{"formula": "RaNiCl6", "sg": "R-3m, #166", "xc": "PET-MAD-S 1.6 (machine-learned potential)", "remark": "without LO-TO splitting", "top optical phonon [cm⁻¹]": 317}
{"formula": "Au2Ag2Ga", "sg": "P4/mbm, #127", "xc": "r2SCAN+rVV10", "calculated band gap [eV]": 0.00}